First-principles data

near-interface V_O–F defect in the o-Hf0.5Zr0.5O2(100)/a-SiO2 stack, at a depth of 5.7 Å in amorphous SiO2 from interface 1 | r²SCAN (remark: one site in one model; the same calculation in HSE06 missed its lab check) | transition level above valence band of orthorhombic Hf0.5Zr0.5O2 (+1/0) 3.08 eV
near-interface V_O–H defect in the o-Hf0.5Zr0.5O2(100)/a-Al2O3 stack, at a depth of 0.0 Å in amorphous Al2O3 from interface 1 | HSE (remark: one site in one model; a metastable level; this method missed its lab check) | transition level above valence band of orthorhombic Hf0.5Zr0.5O2 (+1/0) 5.12 eV | transition level above valence band of orthorhombic Hf0.5Zr0.5O2 (0/-1) 5.03 eV